Relaxed structures from a DFT study of a Ga dangling bond (backed by three As) near the interface of Al2O3 on In0.5Ga0.5As(110)

They can include metastable forms and reference structures, such as a clean host or a free molecule. Learned potentials proposed many of the starting structures, and made any amorphous part.

A reaction's end (Al60As54Ga30H6In24O91), relaxed in r2SCAN:
265
Lattice="11.849 0 0 0 12.4576 0 0.4713 -0.3127 30.4117" pbc="T T T"
As 1.635 4.103 0.137
As 1.616 8.209 0.182
As 7.352 8.267 0.171
As 1.611 12.4 0.319
As 7.821 4.156 0.438
Ga 3.079 6.164 0.481
Ga 9.071 1.911 0.646
Ga 8.894 6.469 0.664
Ga 8.925 10.044 0.717
Ga 2.72 10.271 0.829
As 7.72 12.288 0.793
Ga 2.733 2.062 0.854
H 8.52 12.3 2.08
In 0.208 4.102 2.35
In 0.266 8.196 2.432
In 6.105 4.135 2.488
In 6.047 8.182 2.456
In 0.153 12.325 2.504
As 10.475 2.003 2.639
As 4.439 2.087 2.608
As 4.422 6.132 2.573
As 10.429 6.178 2.56
As 4.392 10.223 2.62
As 10.429 10.212 2.64
In 5.827 12.368 2.682
As 1.679 4.07 4.57
As 7.648 4.052 4.615
Ga 9.019 6.135 4.629
As 1.731 8.17 4.614
As 7.614 8.187 4.582
As 1.716 12.348 4.63
Ga 3.05 2.006 4.683
Ga 8.987 1.966 4.654
Ga 3.114 6.104 4.652
Ga 3.058 10.258 4.708
Ga 8.975 10.26 4.65
As 7.586 12.349 4.657
As 10.348 1.944 6.729
As 4.422 1.962 6.748
In 6.05 4.022 6.708
In 11.942 4.027 6.662
As 4.442 6.087 6.726
As 10.348 6.102 6.714
In 6.037 8.166 6.687
In 11.944 8.176 6.657
As 10.35 10.259 6.699
In 0.105 12.334 6.697
As 4.444 10.25 6.75
In 6.023 12.343 6.76
As 1.684 8.159 8.744
Ga 3.03 1.946 8.808
Ga 8.998 1.932 8.821
As 1.662 4.013 8.774
As 7.632 4 8.804
Ga 3.045 6.079 8.764
Ga 8.992 6.084 8.796
As 7.631 8.16 8.773
Ga 3.05 10.233 8.8
Ga 8.991 10.242 8.764
As 1.685 12.313 8.791
As 7.629 12.319 8.82
As 4.436 6.054 10.802
In 6.023 8.132 10.847
In 11.943 8.146 10.827
As 10.337 10.224 10.827
As 4.389 1.919 10.885
As 10.337 1.914 10.922
In 6.013 3.967 10.871
In 11.944 3.985 10.889
As 10.338 6.061 10.882
As 4.436 10.211 10.853
In 5.988 12.318 10.865
In 11.951 12.299 10.884
Ga 8.886 10.232 12.83
Ga 3.1 6.046 12.862
Ga 8.91 6.016 12.922
As 1.733 8.122 12.872
Ga 3.116 10.197 12.941
As 1.743 12.26 12.947
Ga 3.084 1.902 13.006
Ga 8.951 1.902 13.004
As 1.73 3.981 12.951
As 7.541 3.957 13.004
As 7.576 8.114 12.953
As 7.547 12.309 12.956
In 11.791 8.096 14.772
As 10.264 10.177 14.813
As 10.312 5.968 14.943
In 11.868 12.222 14.908
As 10.441 1.907 15.022
In 12.014 3.975 15.05
As 4.361 6.05 14.979
As 4.428 1.886 15.14
In 6.004 8.09 15.073
As 4.455 10.203 15.058
In 6.187 -0.125 15.215
In 5.989 3.972 15.156
Ga 2.562 6.294 16.662
Ga 2.626 9.874 16.756
Ga 8.959 10.168 16.892
Ga 2.811 1.92 17.03
As 7.916 3.741 17.021
Ga 8.999 5.948 17.039
As 1.626 12.194 16.989
As 1.008 8.1 17.069
As 7.592 8.003 17.188
As 7.838 -0.121 17.295
As 1.489 4.128 17.316
Ga 9.631 1.711 17.379
H 4.686 10.959 17.526
H 5.884 11.811 18.099
H 3.39 9.456 18.206
H 7.144 3.857 18.319
O 3.537 6.664 18.264
O 10.366 10.004 18.275
O 4.956 11.488 18.293
O 10.812 2.839 18.485
O 3.381 1.499 18.908
O 9.968 5.541 18.854
O 10.472 0.514 19.002
O 4.979 4.128 19.122
Al 11.35 4.458 19.122
Al 11.017 11.368 19.185
Al 2.132 0.148 19.337
Al 3.813 5.378 19.409
Al 3.862 8.001 19.399
O 5.281 9.075 19.549
Al 7.077 8.487 19.635
Al 9.77 9.135 19.727
O 8.098 9.915 19.69
O 0.799 11.194 19.782
O 8.797 7.692 19.861
Al 11.181 1.845 19.984
Al 4.026 2.747 19.98
Al 4.933 10.742 20.119
O 2.788 4.159 20.221
O 6.426 11.638 20.218
O 1.118 1.385 20.281
Al 9.006 6.06 20.254
O 2.284 8.39 20.316
O 3.213 11.328 20.264
O 5.965 2.352 20.391
Al 6.247 4.074 20.373
O 0.688 5.722 20.399
O 4.544 6.641 20.437
O 7.353 5.435 20.516
Al 1.933 10.131 20.564
O 11.292 8.572 20.677
Al 6.406 0.766 20.847
O 10.949 3.63 20.762
O 10.107 10.797 20.758
Al 8.157 11.244 20.795
Al 0.799 7.426 20.875
O 8.141 0.612 21.127
O 6.746 7.992 21.403
Al 1.667 4.658 21.491
Al 5.913 6.407 21.566
O 10.72 1.217 21.704
O 3.56 2.214 21.672
Al 1.875 1.829 21.803
O 5.415 4.577 21.873
O 9.836 5.973 21.873
Al 11.207 9.996 21.973
O 4.999 10.265 22.018
O 5.259 0.504 22.09
O 1.209 9.996 22.169
Al 9.077 1.463 22.277
Al 10.227 4.251 22.26
O 7.809 10.521 22.418
O 1.154 3.243 22.528
Al 6.451 9.333 22.51
O 8.777 3.188 22.641
O 2.628 5.488 22.71
O 0.579 7.108 22.698
O 1.453 0.54 22.972
Al 4.828 2.033 23.012
Al 10.641 7.2 22.995
Al 11.512 0.452 23.079
O 5.19 6.652 23.149
O 10.442 8.927 23.182
Al 4.777 11.639 23.183
Al 4.328 5.085 23.323
O 11.059 11.281 23.309
O 8.964 0.473 23.741
O 11.155 4.434 23.734
Al 1.981 9.711 23.726
O 2.896 8.226 23.83
O 6.462 2.016 23.904
Al 1.969 6.667 23.91
Al 7.966 11.422 23.968
Al 7.614 3.34 24.131
O 4.29 3.477 24.051
O 3.235 10.934 24.13
O 4.112 0.784 24.172
O 6.127 8.804 24.154
O 6.259 11.722 24.175
Al 0.486 3.043 24.313
O 11.206 1.6 24.379
Al 4.538 7.709 24.386
Al 2.377 0.618 24.499
O 10.144 6.761 24.624
Al 10.727 10.075 24.604
O 6.951 4.803 24.657
O 3.611 6.075 24.904
O 0.711 9.725 24.922
O 2.082 2.29 24.971
O 8.873 10.302 24.97
Al 9.529 1.314 25.248
Al 5.987 0.687 25.278
Al 11.25 5.386 25.272
O 8.841 2.953 25.367
O 0.921 6.446 25.395
Al 3.713 2.849 25.59
O 12.104 3.887 25.875
Al 6.567 8.575 25.869
O 2.085 -0.154 26.047
O 7.714 0.492 25.967
Al 3.353 11.066 25.962
O 7.536 7.074 26.055
O 4.836 8.231 26.113
Al 9.287 7.083 26.154
Al 6.868 5.37 26.285
O 4.951 11.53 26.319
O 5.021 1.85 26.352
O 10.785 10.362 26.381
Al 3.798 5.664 26.635
O 3.007 4.043 26.749
O 10.209 5.697 26.767
O 2.541 9.759 26.823
Al 0.67 9.992 26.772
Al 8.994 10.141 26.795
O 10.103 1.445 26.897
O 7.144 9.868 26.924
O 5.389 5.49 27.076
Al 1.2 6.866 27.145
Al 8.997 3.098 27.164
Al 1.338 3.715 27.271
O 9.463 8.412 27.296
O 2.918 7.013 27.433
O 7.748 4.364 27.487
Al 3.759 8.612 27.508
O 12.166 8.323 27.589
Al 7.925 0.381 27.73
Al 5.771 10.781 27.703
Al 1.777 0.362 27.815
O 0.957 2.013 27.819
O 0.758 5.322 27.959
O 0.512 11.505 27.96
O 9.085 11.508 27.989
Al 4.969 1.261 28.099
O 6.291 -0.077 28.32
O 3.399 0.608 28.286
Al 11.102 1.895 28.256
O 8.044 2.036 28.267
O 10.418 3.547 28.321
Al 10.87 5.252 28.354
O 4.75 9.625 28.486
Al 10.681 8.289 28.627
Al 10.736 11.517 28.79
Al 6.958 3.37 28.851
O 5.436 2.628 29.033
O 10.521 6.642 29.362
O 10.708 0.745 29.516
O 10.592 9.847 29.497
H 4.621 5.86 29.747

A reaction's end (Al60As54Ga30H6In24O91), relaxed in r2SCAN:
265
Lattice="11.849 0 0 0 12.4576 0 0.4713 -0.3127 30.4117" pbc="T T T"
As 1.679 4.138 0.119
As 1.646 8.24 0.173
As 7.361 8.27 0.181
As 1.652 12.447 0.297
As 7.818 4.146 0.425
Ga 3.117 6.204 0.474
Ga 9.074 1.902 0.646
Ga 8.895 6.46 0.663
Ga 8.941 10.032 0.732
Ga 2.795 2.108 0.832
Ga 2.755 10.307 0.789
As 7.734 12.283 0.8
H 8.547 12.299 2.078
In 0.249 4.139 2.332
In 0.297 8.229 2.425
In 6.138 4.178 2.499
As 10.459 6.207 2.545
In 6.072 8.225 2.468
In 0.196 12.369 2.484
As 10.51 2.041 2.615
As 4.478 2.131 2.609
As 4.454 6.176 2.574
As 4.422 10.271 2.591
As 10.471 10.253 2.63
In 5.862 12.41 2.695
As 1.759 -0.043 4.613
Ga 9.036 2.034 4.639
As 1.72 4.133 4.558
As 7.697 4.121 4.613
Ga 9.071 6.199 4.626
As 1.768 8.232 4.609
As 7.669 8.254 4.571
Ga 9.029 10.328 4.647
As 7.638 -0.042 4.656
Ga 3.093 2.071 4.681
Ga 3.152 6.168 4.652
Ga 3.096 10.322 4.677
In 0.162 -0.03 6.687
As 10.403 2.035 6.71
As 4.483 2.05 6.739
In 0.152 4.114 6.658
In 6.105 4.114 6.709
As 4.496 6.178 6.72
As 10.406 6.188 6.712
In 0.151 8.262 6.67
In 6.095 8.252 6.672
As 4.502 10.337 6.704
As 10.41 10.349 6.694
In 6.082 -0.028 6.76
Ga 3.119 10.344 8.748
As 1.763 -0.028 8.768
As 7.695 -0.025 8.816
Ga 9.06 2.049 8.801
Ga 3.116 2.059 8.812
As 1.743 4.122 8.758
As 7.692 4.116 8.804
Ga 3.114 6.194 8.767
Ga 9.059 6.194 8.799
As 1.749 8.272 8.755
As 7.699 8.268 8.752
Ga 9.055 10.353 8.761
As 4.493 6.184 10.819
In 6.091 8.252 10.818
As 4.52 10.347 10.776
As 10.421 10.359 10.814
In 0.173 -0.016 10.851
In 6.075 -0.006 10.878
As 4.479 2.058 10.9
As 10.419 2.061 10.882
In 0.188 4.117 10.87
In 6.104 4.121 10.897
As 10.435 6.193 10.878
In 0.179 8.281 10.86
Ga 3.198 10.359 12.84
Ga 8.989 10.378 12.822
As 1.8 -0.051 12.917
As 7.672 0.025 12.944
As 1.8 4.117 12.948
Ga 3.158 6.193 12.888
As 1.811 8.286 12.915
As 7.693 8.258 12.89
Ga 3.158 2.04 13.015
Ga 9.041 2.077 12.958
As 7.665 4.154 13.018
Ga 9.079 6.207 12.962
In 11.878 -0.085 14.841
As 4.692 10.451 14.803
As 10.309 10.307 14.852
As 10.466 2.064 15.002
In 12.067 4.108 15.03
As 4.425 6.207 14.998
As 10.513 6.22 15.019
In 6.102 8.228 14.969
In 12.04 8.389 14.983
In 6.05 4.125 15.131
In 6.322 0.082 15.202
As 4.486 2.042 15.16
Ga 2.639 6.491 16.725
Ga 3.137 10.537 16.659
As 1.61 -0.008 16.923
Ga 8.931 10.254 16.902
Ga 2.827 2.091 17.043
As 7.951 3.841 17.002
Ga 9.069 6.025 17.013
H 4.345 8.414 17.026
As 7.621 8.056 17.148
As 1.556 8.653 17.168
As 1.499 4.306 17.307
As 7.812 -0.03 17.382
Ga 9.632 1.756 17.355
H 5.004 8.491 17.366
H 5.275 11.318 17.683
O 4.46 11.011 18.109
H 7.163 4.054 18.28
O 10.307 9.982 18.286
O 3.48 6.595 18.433
O 10.86 2.828 18.475
O 3.373 1.46 18.909
O 9.981 5.54 18.876
O 10.452 0.499 19.013
Al 11.357 4.45 19.135
O 4.948 4.054 19.168
Al 10.932 11.341 19.218
Al 2.083 0.131 19.308
Al 3.747 5.246 19.477
Al 7.011 8.4 19.636
O 5.15 8.935 19.595
Al 3.825 7.798 19.677
Al 9.702 9.083 19.716
O 8.011 9.841 19.673
O 0.737 11.171 19.731
O 8.732 7.632 19.875
Al 4.795 10.669 19.941
Al 11.163 1.819 19.986
Al 4.009 2.657 20.021
O 6.281 11.565 20.072
O 1.089 1.348 20.293
O 2.727 4.039 20.269
Al 8.981 6.003 20.265
O 3.118 11.288 20.262
O 5.927 2.275 20.388
Al 6.224 3.989 20.412
O 0.674 5.676 20.422
O 2.253 8.346 20.401
O 7.332 5.355 20.553
O 4.489 6.447 20.599
Al 1.837 10.102 20.557
O 11.243 8.518 20.665
Al 6.309 0.664 20.779
O 10.924 3.592 20.769
O 10.025 10.73 20.757
Al 8.039 11.169 20.761
Al 0.746 7.375 20.921
O 8.042 0.506 21.105
O 6.677 7.905 21.408
Al 1.613 4.583 21.527
O 10.653 1.162 21.695
O 3.53 2.129 21.704
Al 5.934 6.283 21.651
Al 1.842 1.762 21.823
O 5.435 4.451 21.949
O 9.795 5.908 21.889
Al 11.126 9.936 21.976
O 4.917 10.194 22.002
O 5.239 0.431 22.09
Al 8.993 1.374 22.245
O 1.127 9.953 22.165
Al 10.175 4.175 22.27
O 7.715 10.45 22.384
Al 6.351 9.265 22.493
O 8.719 3.108 22.62
O 1.108 3.169 22.557
O 2.586 5.418 22.732
O 0.527 7.05 22.723
O 1.393 0.471 22.977
Al 4.804 1.958 23.029
Al 10.586 7.132 23.017
Al 11.448 0.395 23.073
O 5.181 6.55 23.214
O 10.379 8.859 23.181
Al 4.73 11.564 23.162
O 10.987 11.222 23.303
Al 4.285 5.002 23.359
O 8.895 0.4 23.721
O 11.099 4.361 23.747
Al 1.927 9.649 23.714
O 2.85 8.162 23.823
O 6.421 1.943 23.923
Al 1.926 6.6 23.933
Al 7.908 11.341 23.939
Al 7.569 3.269 24.125
O 4.242 3.399 24.079
O 3.172 10.877 24.128
O 4.07 0.71 24.174
O 6.064 8.744 24.151
O 6.208 11.645 24.175
Al 0.433 2.962 24.334
O 11.144 1.527 24.384
Al 4.488 7.642 24.402
Al 2.331 0.534 24.499
O 10.094 6.696 24.639
Al 10.676 10.015 24.602
O 6.933 4.743 24.654
O 3.546 6.015 24.923
O 0.658 9.661 24.914
O 2.031 2.206 24.985
O 8.821 10.237 24.959
Al 9.457 1.233 25.243
Al 5.941 0.607 25.282
Al 11.2 5.317 25.284
O 8.795 2.884 25.361
O 0.868 6.383 25.407
Al 3.661 2.764 25.609
O 12.059 3.821 25.887
Al 6.518 8.518 25.864
O 7.677 0.428 25.97
Al 3.309 10.999 25.961
O 2.037 -0.228 26.054
O 7.487 7.017 26.059
O 4.79 8.17 26.125
Al 9.237 7.023 26.165
Al 6.828 5.307 26.28
O 4.909 11.465 26.317
O 4.991 1.785 26.359
O 10.738 10.313 26.375
Al 3.748 5.595 26.648
O 2.962 3.972 26.76
O 10.157 5.634 26.776
O 2.497 9.69 26.82
Al 0.627 9.938 26.767
Al 8.946 10.087 26.789
O 10.051 1.377 26.892
O 7.099 9.809 26.921
O 5.345 5.417 27.065
Al 8.954 3.034 27.157
Al 1.154 6.808 27.152
Al 1.295 3.657 27.286
O 9.419 8.36 27.295
O 2.873 6.947 27.445
O 7.706 4.302 27.484
Al 3.712 8.551 27.523
O 12.123 8.269 27.587
Al 7.891 0.324 27.734
Al 5.73 10.723 27.703
Al 1.741 0.301 27.827
O 0.92 1.955 27.828
O 0.709 5.265 27.965
O 0.475 11.443 27.964
O 9.043 11.447 27.992
Al 4.944 1.206 28.102
Al 11.061 1.833 28.239
O 6.255 -0.136 28.32
O 3.372 0.558 28.258
O 8.004 1.979 28.274
O 10.379 3.484 28.314
Al 10.822 5.192 28.359
O 4.704 9.576 28.494
Al 10.639 8.243 28.624
Al 10.699 11.466 28.784
Al 6.926 3.318 28.859
O 5.406 2.566 29.055
O 10.494 6.595 29.359
O 10.683 0.692 29.509
O 10.573 9.801 29.495
H 4.67 5.902 29.748

A reaction's end (Al60As54Ga30H6In24O91), relaxed in r2SCAN:
265
Lattice="11.849 0 0 0 12.4576 0 0.4713 -0.3127 30.4117" pbc="T T T"
As 1.657 4.139 0.119
As 1.619 8.241 0.159
As 7.352 8.267 0.157
As 1.641 -0.002 0.286
As 7.811 4.16 0.438
Ga 3.091 6.206 0.468
Ga 9.059 1.915 0.649
Ga 8.89 6.465 0.656
Ga 8.925 10.031 0.719
Ga 2.774 2.114 0.835
Ga 2.743 10.305 0.761
As 7.72 12.289 0.788
H 8.53 12.302 2.068
In 0.221 4.14 2.329
In 0.27 8.231 2.413
In 6.048 8.222 2.441
In 6.104 4.181 2.489
As 10.436 6.21 2.545
In 0.163 12.368 2.464
As 10.484 2.041 2.619
As 4.452 2.129 2.606
As 4.422 6.178 2.567
As 4.396 10.268 2.57
As 10.441 10.251 2.625
In 5.835 12.407 2.677
As 7.596 -0.049 4.647
Ga 8.993 2.028 4.632
As 1.685 4.127 4.552
As 7.655 4.115 4.604
Ga 3.114 6.164 4.644
Ga 9.028 6.193 4.615
As 1.731 8.228 4.596
As 7.626 8.248 4.556
Ga 8.986 10.321 4.638
As 1.72 12.405 4.594
Ga 3.053 2.062 4.671
Ga 3.06 10.315 4.655
In 11.949 4.102 6.643
In 11.946 8.251 6.645
In 0.109 -0.044 6.663
As 4.431 2.037 6.731
As 10.352 2.022 6.699
In 6.051 4.102 6.693
As 4.444 6.166 6.716
As 10.355 6.176 6.699
In 6.044 8.239 6.655
As 4.452 10.325 6.685
As 10.356 10.337 6.687
In 6.032 -0.04 6.751
As 1.695 -0.048 8.75
As 1.677 4.104 8.748
As 7.641 8.25 8.738
As 1.682 8.255 8.731
Ga 3.054 10.327 8.72
As 7.632 -0.044 8.815
Ga 3.047 2.039 8.796
Ga 8.999 2.028 8.785
As 7.632 4.096 8.787
Ga 3.047 6.178 8.759
Ga 8.998 6.173 8.781
Ga 8.994 10.337 8.753
As 4.449 10.323 10.742
In 11.949 -0.042 10.834
As 4.419 6.165 10.813
In 6.019 8.231 10.796
In 11.953 8.256 10.831
As 10.342 10.335 10.815
In 6 -0.032 10.875
As 4.403 2.03 10.879
As 10.339 2.031 10.87
In 6.017 4.095 10.861
In 11.96 4.089 10.859
As 10.359 6.167 10.863
Ga 3.131 10.323 12.805
Ga 8.886 10.375 12.816
As 1.731 -0.083 12.896
Ga 8.925 2.034 12.926
As 1.734 4.088 12.93
Ga 3.09 6.166 12.893
Ga 8.967 6.16 12.926
As 7.609 8.236 12.876
As 1.734 8.254 12.878
As 7.542 -0.009 12.982
Ga 3.085 2.007 12.996
As 7.56 4.114 12.984
In 11.795 -0.095 14.807
As 10.229 10.294 14.826
As 4.539 10.406 14.816
As 10.368 2.041 14.937
In 5.999 8.211 14.934
In 11.898 8.318 14.892
In 11.971 4.066 14.985
As 4.331 6.176 15.028
As 10.393 6.163 14.963
As 4.419 1.999 15.143
In 5.954 4.102 15.1
In 6.208 0.001 15.292
Ga 2.833 10.437 16.578
Ga 2.495 6.429 16.76
As 1.485 -0.002 16.924
Ga 8.938 10.31 16.927
Ga 2.764 2.059 17.004
As 7.875 3.855 16.967
Ga 9.017 6.018 17.004
As 7.614 8.096 17.138
As 1.306 8.536 17.095
Ga 9.534 1.81 17.283
As 1.396 4.215 17.257
As 7.784 -0.005 17.442
H 5.469 8.062 17.558
O 4.492 8.24 17.603
H 4.429 9.243 17.581
H 3.871 10.529 17.839
H 7.123 4 18.275
O 10.339 9.987 18.281
O 10.753 2.785 18.464
O 3.09 6.445 18.562
O 9.972 5.525 18.843
O 3.394 1.425 18.878
O 10.46 0.445 19.078
O 4.946 4.017 19.145
Al 11.326 4.401 19.076
Al 11.02 11.322 19.21
Al 2.115 0.122 19.291
Al 3.902 7.831 19.399
Al 3.767 5.225 19.524
Al 7.06 8.464 19.7
Al 9.77 9.087 19.723
O 8.088 9.875 19.707
O 0.84 11.154 19.712
O 5.223 9.059 19.772
O 8.775 7.647 19.854
Al 11.163 1.788 19.971
Al 4.023 2.625 20.002
O 6.304 11.561 20.125
O 1.112 1.336 20.28
O 2.761 4.004 20.303
Al 9.017 6.014 20.253
O 4.717 6.517 20.339
O 2.352 8.37 20.327
O 3.24 11.277 20.268
O 5.947 2.284 20.443
Al 6.236 4.008 20.383
O 0.697 5.678 20.442
O 7.381 5.345 20.548
Al 1.933 10.09 20.544
Al 4.892 10.629 20.471
O 10.966 3.583 20.739
O 11.315 8.52 20.662
Al 6.356 0.671 20.808
O 10.111 10.723 20.775
Al 8.14 11.196 20.793
Al 0.841 7.383 20.873
O 8.088 0.526 21.132
Al 1.627 4.586 21.523
O 6.798 7.928 21.468
Al 5.976 6.326 21.594
O 10.698 1.184 21.719
O 3.566 2.066 21.685
Al 1.865 1.754 21.811
O 5.423 4.516 21.895
O 9.849 5.922 21.871
Al 11.207 9.929 21.984
O 5.299 0.393 22.138
Al 10.241 4.193 22.244
O 1.212 9.961 22.159
O 5.006 10.191 22.225
Al 9.045 1.406 22.262
O 7.78 10.485 22.426
O 8.776 3.141 22.623
O 1.154 3.165 22.557
Al 6.491 9.238 22.602
O 2.623 5.438 22.712
O 0.598 7.091 22.708
O 1.431 0.472 22.983
Al 4.835 1.963 23.01
Al 10.656 7.14 23.001
Al 11.488 0.401 23.087
O 5.16 6.617 23.126
O 10.433 8.866 23.185
Al 4.322 5.031 23.332
O 11.045 11.223 23.313
Al 4.79 11.615 23.331
O 8.957 0.435 23.741
O 11.161 4.378 23.729
Al 1.975 9.667 23.73
O 6.482 1.991 23.903
Al 1.974 6.628 23.914
O 2.907 8.19 23.857
O 4.284 3.413 24.044
Al 7.985 11.379 23.974
Al 7.639 3.322 24.118
O 4.113 0.744 24.197
O 6.166 8.708 24.227
O 3.19 10.923 24.173
Al 0.49 2.971 24.328
O 6.298 11.707 24.267
O 11.2 1.54 24.397
Al 4.546 7.646 24.418
Al 2.366 0.525 24.512
O 6.949 4.773 24.648
O 10.146 6.701 24.628
Al 10.725 10.019 24.611
O 3.623 6.017 24.91
O 0.705 9.667 24.926
O 2.079 2.207 24.982
O 8.871 10.255 24.979
Al 6.091 0.738 25.278
Al 9.531 1.28 25.259
Al 11.254 5.324 25.273
O 8.852 2.929 25.365
O 0.926 6.389 25.394
Al 3.71 2.768 25.582
O 12.108 3.829 25.879
Al 6.564 8.494 25.947
O 7.769 0.503 25.995
Al 3.312 11.006 26.021
O 2.05 -0.214 26.079
O 7.543 7.002 26.101
Al 9.295 7.024 26.164
O 4.83 8.157 26.156
Al 6.869 5.306 26.292
O 5.062 1.808 26.353
O 10.782 10.312 26.385
O 4.919 11.392 26.352
Al 3.797 5.597 26.644
O 3.011 3.973 26.741
O 10.216 5.638 26.772
Al 0.658 9.937 26.787
Al 8.995 10.089 26.808
O 10.114 1.428 26.907
O 2.517 9.683 26.862
O 7.152 9.805 26.967
O 5.388 5.413 27.08
Al 1.197 6.812 27.143
Al 9.007 3.048 27.176
Al 1.344 3.661 27.278
O 9.466 8.36 27.297
O 2.914 6.942 27.443
O 7.747 4.302 27.488
O 12.155 8.262 27.59
Al 3.748 8.547 27.55
Al 5.761 10.71 27.731
Al 7.938 0.339 27.761
O 0.962 1.97 27.846
Al 1.769 0.311 27.859
O 0.758 5.27 27.957
O 0.504 11.445 27.983
O 9.093 11.464 27.994
Al 4.985 1.208 28.096
O 3.414 0.563 28.247
O 6.296 -0.132 28.31
Al 11.107 1.857 28.275
O 8.056 1.992 28.3
O 10.418 3.506 28.347
Al 10.876 5.205 28.364
O 4.747 9.552 28.538
Al 10.678 8.244 28.634
Al 10.736 11.476 28.807
Al 6.958 3.326 28.862
O 5.44 2.569 29.046
O 10.521 6.598 29.366
O 10.708 0.704 29.526
O 10.59 9.804 29.501
H 4.643 5.904 29.742
